crystal & space group & system & theory & calculated energy gap [eV] \\
\hline
HfMoN & #129 & - & sX-LDA & 0.0 \\
BiTeSe$_{4}$ & #2 & ultrathin sheet, 3 layers & HSE06+D3(BJ) & 0.0 \\
Rb2CaZn2Se3S & Cm & - & DSH & 3.6 \\
WMo$_{2}$Al$_{8}$ (100) surface & #12 & 9.0 Å film & hybrid DFT (HSE06) & 0.0 \\
MgZn3O4 & - & (100) film, about 11 Å thick, with Cd for the outermost Zn & hybrid DFT (HSE06) & 1.6 \\
PtIn5 & P21/m & - & HISS & 0.0 \\
MoNiB2 & - & (001) film, about 13 Å thick (on the ordered crystal's own axes), with Co for the outermost Ni & hybrid DFT (HSE06) & 0.0 \\
NaHS & R3m & - & hybrid DFT (HSE06) & 4.3 \\